Simulation summary

F₆Fr₂Hf (P3̄m1) | DD-r2SCANH | calculated band gap 11.92 eV
H₈PdPtSr₂ (C2/m) | r2SCAN | formation energy -0.54 eV/atom
Co₃Ga₂Sr (P6/mmm) | LDA (remark: doubtful) | magnetic moment 0.22 μB/atom
Co₆LuScTi₄ (I4/mmm) | PBEsol | formation energy -0.38 eV/atom
AgMg₂Ti₃ (P4/mmm) | PET-OMat-S (machine-learned potential) | lowest optical phonon at the zone centre (negative if imaginary) 106.5 cm⁻¹
gallium(III) antimonide | LDA | volume 28.2 Å³/atom
BaCaO₆SnTi (F4̄3m) | PBEsol | highest zone-centre vibration of the computed cell 805.9 cm⁻¹
GaIr₃La₂ (R3̄m) | PET-OMat-S (machine-learned potential) | shear modulus (Hill average) 40.48 GPa | Young's modulus (Hill average) 110.8 GPa | elastic constant C11 226.3 GPa | elastic constant C12 83.38 GPa | elastic constant C13 100.6 GPa | elastic constant C33 256.7 GPa
Sn2STe3 (Cm) | r2SCAN+D3(BJ) | volume 36.8 Å³/atom
HfZnIn2 (P4/mmm) | HSE06 | formation energy -0.19 eV/atom
ordered BaGe₀.₅Si₀.₅N₂ (I4̄) | r2SCAN | density 5.933 g/cm³ | mean distance to the nearest neighbour 2.030 Å | lattice constant a 5.679 Å | lattice constant c 7.488 Å | mean distance from the Ba site to its 4 nearest neighbours 2.787 Å
AlMo₂Ru (P4mm) | r2SCAN | density 9.002 g/cm³ | mean distance to the nearest neighbour 2.616 Å | lattice constant a 3.120 Å | lattice constant c 6.061 Å | mean distance from the Al site to its 14 nearest neighbours 2.851 Å